Calculated properties

[DD-PBE0 + transition-state theory with r²SCAN prefactors] interstitial H in amorphous In-W-Zn oxide (In:W:Zn = 3:1:2), 155-atom sample no. 4 (remark: a learned potential made the glass; the activation energy is too high, to judge by measurements on In-Ga-Zn oxides): activation energy E_a for diffusion of the defect with charge +1 between 100 and 400 °C = 1.49 eV, Arrhenius pre-exponential of the diffusivity as log10(D_0 in cm²/s), q = +1, T = 100–400 °C = -2.3
[HSE06 + transition-state theory with r²SCAN prefactors] interstitial H in amorphous In-Mg oxide (In:Mg = 5:1), 145-atom sample no. 1 (remark: a learned potential made the glass; the activation energy is too high, to judge by measurements on In-Ga-Zn oxides): activation energy E_a for diffusion of the defect with charge +1 between 100 and 400 °C = 1.24 eV, Arrhenius pre-exponential of the diffusivity as log10(D_0 in cm²/s), q = +1, T = 100–400 °C = -2.4
[DD-PBE0 + transition-state theory with r²SCAN prefactors] H interstitial in an amorphous In-Hf mixed oxide (In:Hf = 5:1 by moles of metal), 155-atom sample no. 6 (remark: a learned potential made the glass; the activation energy is too high, to judge by measurements on In-Ga-Zn oxides): activation energy E_a for diffusion of the defect with charge +1 between 100 and 400 °C = 1.65 eV, Arrhenius pre-exponential of the diffusivity as log10(D_0 in cm²/s), q = +1, T = 100–400 °C = 0.2
[HISS + transition-state theory with r²SCAN prefactors] H interstitial in an amorphous In-Ti mixed oxide (In:Ti = 5:1 by moles of metal), 155-atom sample no. 6 (remark: a learned potential made the glass; the activation energy is too high, to judge by measurements on In-Ga-Zn oxides): activation energy E_a for diffusion of the defect with charge +1 between 100 and 400 °C = 1.41 eV, Arrhenius pre-exponential of the diffusivity as log10(D_0 in cm²/s), q = +1, T = 100–400 °C = -0.4